| Crystal | Case | Functional | Remark | ¹⁷O quadrupole coupling C_Q (eQV_zz/h) [MHz] | EFG asymmetry parameter η |
|---|---|---|---|---|---|
| a-InGaZnO4 (low density, 5.24 g/cc) | O atom (bonded to 1 In, 1 Ga and 1 Zn; 3.60 Å from the defect) at an O vacancy (charge +2; the missing O was bonded to 1 In and 2 Zn; nearest metals Zn at 2.2 Å, In at 2.4 Å, Zn at 3.0 Å, Ga at 3.1 Å and Ga at 3.2 Å) | r2SCAN | such values missed their lab check; a learned potential made the glass | 4.32 | 0.67 |